First-principles data

We ran learned potential, on a structure that it relaxed and DFT didn't on the (001) surface of HfZrGe2 [P21/m] and found that its adsorption energy of H by a learned potential, on a structure that it relaxed and DFT didn't is 0.03 eV, its adsorption energy of N by a learned potential, on a structure that it relaxed and DFT didn't is -0.56 eV and its adsorption energy of H less that of N by a learned potential, on a structure that it relaxed and DFT didn't is 0.59 eV.